* Se0.54Sb0.27In0.19 glass: r2SCAN with HSE06's shift (remark: a learned potential made the glass) refractive index at 1550 nm 3.689
* amorphous Fe74Co14B12: DFT (r2SCAN) (remark: a learned potential made the glass) density 7.635 g/cm³, mean coordination 12.4, mean bond length 2.513 Å, formation energy 0.0473 eV/atom